First-principles data

Calculations on Ba₃CoNb₂O₉ (space group P-3m1, trigonal) with PBEsol+DMFT yield a calculated electronic band gap of 2.00 eV.
Calculations on La₂IrRu₂Ni (space group C2/m, monoclinic) with optPBE-vdW yield a calculated electronic band gap of 0.00 eV.